We ran r²SCAN+U on Na2UF6 in Immm and found that its mean phonon frequency (Na) is 167 cm-1, its mean phonon frequency (U) is 133 cm-1 and its mean phonon frequency (F) is 267 cm-1.
We ran r2SCAN on trigonal ZnCrTeO6 in P-31c and found that its mean phonon frequency (Zn) is 136 cm-1, its mean phonon frequency (Cr) is 341 cm-1, its mean phonon frequency (Te) is 243 cm-1 and its mean phonon frequency (O) is 475 cm-1.